formula; space group; system; expt.; theory; remark; result
NbW2Mo; F-43m; -; -; DFT (PBEsol); -; formation energy -0.09 eV atom⁻¹
MgGeAs2; I-42d; Ta substituting for Ge, 1 in 8; -; PBE0; -; "computed energy gap between occupied and unoccupied states 1.425 eV; total spin magnetic moment of the cell 1 μ_B; highest spin moment of any atom 0.589 μ_B"
In2SbBi (110) surface; I-42d; 9.4 Å film; -; DFT (r2SCAN); -; electron affinity χ 3.85 eV
ferroelectric lithium metatantalate; R3c; -; band gap 4.7 eV; DD-RSH-CAM; -; "computed widest DOS gap near the Fermi level EF 6.191 eV; computed energy gap between occupied and unoccupied states 6.191 eV"
Ba2AuCu3As4; P-4m2; neutral As-site vacancy (site 2 of 3), 40-atom cell; -; LDA+SOC; -; DOS within ~0.4 eV of EF 0.376 states/eV per atom
zirconium(IV) oxide; Pnma; -; -; DFT (PBEsol); -; 50th-percentile optical transition energy 8.216 eV
SrNi2Si2N (100) surface; I4/mmm; 7.6 Å film; -; hybrid DFT (HSE06); -; electron work function 3.31 eV
Ba6Pt2Au; P-31m; -; -; PET-MAD-S 1.6 (machine-learned potential); -; V/N 45.7 Å3/atom
Ga7AlN6P2; P3m1; neutral Al interstitial, 48-atom cell; -; HISS; -; DOS within ~0.4 eV of EF 0.058 states/eV per atom
Ta6PdRhPt4; I4/mmm; -; -; MS0; -; V/N 15.6 Å3/atom
PtNi2Cu5 (100) surface; I4/mmm; 7.2 Å film; -; HISS; -; electron work function 4.75 eV
In2Al5GaTeSe3S4; Cm; -; -; r2SCAN+D4; doubtful: it includes the strain energy of another functional's geometry; In2Al5GaTe4S4–In2Al5GaSe4S4 mixing energy (Cm endmembers as reference) 0.201 meV/atom
iron germanium telluride; P6_3/mmc; -; -; r2SCAN+rVV10; -; V/N 19.5 Å3/atom
Y3Co3In; Cmcm; Ga substituting for In, 1 in 6; -; DFT (PBEsol); -; substitutional energy -0.43 eV
Ga3AlP2As2; Amm2; neutral As interstitial, 32-atom cell, from the pure elements; -; MACE-MPA-0 (machine-learned potential); -; defect formation energy 2.80 eV
Ca4Bi2AsPO12; Cm; -; -; DFT (r2SCAN); -; formation energy -2.54 eV atom⁻¹
Au3Ag7Al; P3; neutral Au-site vacancy, 33-atom cell; -; DFT (r2SCAN); -; DOS within ~0.4 eV of EF 0.276 states/eV per atom
LuPdSn; P31m; -; -; hybrid DFT (HSE06); -; DOS within ~0.4 eV of EF 0.318 states/eV per atom
AlPS3Se; P1; Br substituting for S (site 2 of 3), 1 in 18; -; r2SCAN+D3(BJ)-ATM; -; "total spin magnetic moment of the cell 1 μ_B; highest spin moment of any atom 0.252 μ_B"
Au3Ag12In; P4/mmm; neutral Kr at an interstitial site, 32-atom cell; -; r2SCAN+rVV10; -; DOS within ~0.4 eV of EF 0.249 states/eV per atom
BaLa2Co (10-10) surface; P-3m1; 10.5 Å film; -; AM05; -; surface energy σ 0.81 J m-2
InAl2AsSb2; Imm2; -; -; DFT (r2SCAN); -; "lattice parameter along the a axis 4.352 Å; b lattice parameter 12.97 Å; c 6.147 Å"
Ruddlesden–Popper dipotassium nickel tetrafluoride (001) surface; -; 19.4 Å film; -; r2SCAN+rVV10; not the ground state; magnetic moment 0.29 μ_B/atom
SrMgZnAuGa2; C2/m; -; -; MACE-MPA-0 (machine-learned potential); -; "transverse elastic wave velocity in the polycrystal 2.033 km s⁻¹; θD from the mean sound velocity 242.1 K"
Ta3MoGa2C2; P3m1; -; -; DFT (r2SCAN); -; "lattice parameter along the a axis 3.116 Å; c 13.29 Å"
IrCu2Al3; P4/mmm; neutral Cu-site vacancy, 24-atom cell, from the pure elements; -; r2SCAN+SOC; -; defect formation energy 0.21 eV
SrZn2InGa; Imm2; -; -; MS-PBEl; -; DOS within ~0.2 eV of EF 0.338 states/eV per atom
ScRuCoP2; I-4m2; -; -; DFT (r2SCAN); -; V/N 13.6 Å3/atom
Zr2RhNi6; C2/m; -; -; DFT (r2SCAN); -; V/N 13.2 Å3/atom
CdZn2Se3 (10-10) surface; P31m; 18.4 Å film; -; DFT (r2SCAN); -; surface energy σ 0.33 J m-2
Ba2Pd6BSb; C2/m; neutral Pd-site vacancy, 30-atom cell, from the pure elements; -; DFT (r2SCAN); -; defect formation energy 0.95 eV
SrZn2As2 (100) surface; I4/mmm; 8.0 Å film; -; hybrid DFT (HSE06); -; "mean nearest-neighbour distance 2.589 Å; extent of the slab's atomic coordinates along the surface normal 6.632 Å; smallest interatomic separation 2.398 Å"